First-principles data

compound	symmetry	case	functional	surface energy [J/m2]
Ba24CuSn7O40	I-4	(20-1) surface	r2SCAN	0.68
Ti4GeN2	Cmcm, no. 63	(130) facet	r2SCAN	1.57
MoLa2N3	Immm, no. 71	(001) facet	r2SCAN	0.95
Ga7Ni3	Im-3m, no. 229	(111) facet, spin-paired calculation	r2SCAN	1.17
CdMg2Te3	Cc, no. 9	(13-3) facet	r2SCAN	0.35
Co2SbO6	P-31m, no. 162	(2-1-12) facet	r2SCAN+rVV10	1.87
Y5Sb3	P6_3/mcm, no. 193	(10-10) facet	PBEsol	1.07
Ni3La4Ge	Pmm2, no. 25	(001) facet, spin-paired calculation	r2SCAN	0.63
Zr2NiAl3	R-3m	(11-20) surface	r2SCAN	1.97
V4Ta11	P4_2/mnm, no. 136	(001) facet	r2SCAN	2.83
SnRhLu	P-62m, no. 189	(10-10) facet	r2SCAN	1.48
FeNbB	P-62m, no. 189	(10-10) facet	r2SCAN	3.38